DFT results

Slack's formula on r2SCAN+U's elastic constants gives tetragonal MgNiO2 (magnesium nickel oxide) in P4/mmm a Slack-model lattice thermal conductivity κL at 300 K of 58.5 W/m·K.
Slack's formula on r2SCAN's elastic constants predicts that tetragonal BeH2 (beryllium hydride) in I-42d has a Slack-model lattice thermal conductivity κL at 300 K of 19.6 W/m·K.
Slack's formula on r2SCAN's elastic constants predicts that orthorhombic Be5 N6 Si2 in Pmma has a Slack-model lattice thermal conductivity κL at 300 K of 57.2 W/m·K.
Slack's formula on r2SCAN+U's elastic constants predicts that tetragonal Nb1 O20 P4 V3 in I4 has a Slack-model lattice thermal conductivity κL at 300 K of 6.5 W/m·K.
Slack's formula on r2SCAN's elastic constants gives orthorhombic Cs-Zn-Pb compound Cs2ZnPb in Cmcm a Slack-model lattice thermal conductivity κL at 300 K of 0.1 W/m·K.
Experiment gives TiO2 (tetragonal) a thermal conductivity of 8 W/(m K). Slack's formula on r2SCAN's elastic constants gives monoclinic TiO2 (titanium oxide) in C2/m a Slack-model lattice thermal conductivity κL at 300 K of 1.9 W/m·K.
Slack's formula on r2SCAN's elastic constants gives rhombohedral Be2 Ge1 O4 in R-3 a Slack-model lattice thermal conductivity κL at 300 K of 5.8 W/m·K.
Slack's formula on r2SCAN+rVV10's elastic constants gives LiIn3GaP3TeS in Imm2 a Slack-model lattice thermal conductivity κL at 300 K of 2.6 W/m·K.
Slack's formula on r2SCAN's elastic constants gives monoclinic B2 Ge1 O5 in C2 a Slack-model lattice thermal conductivity κL at 300 K of 21.0 W/m·K.
Slack's formula on r2SCAN+rVV10's elastic constants predicts that Zn2InPS2 in Cmc21 has a Slack-model lattice thermal conductivity κL at 300 K of 3.3 W/m·K.
Slack's formula on r2SCAN's elastic constants predicts that hexagonal Th-Ni-Sn compound ThNiSn in P63mc has a Slack-model lattice thermal conductivity κL at 300 K of 4.1 W/m·K.
Slack's formula on r2SCAN's elastic constants predicts that orthorhombic Li2 O5 Si2 in Imm2 has a Slack-model lattice thermal conductivity κL at 300 K of 5.3 W/m·K.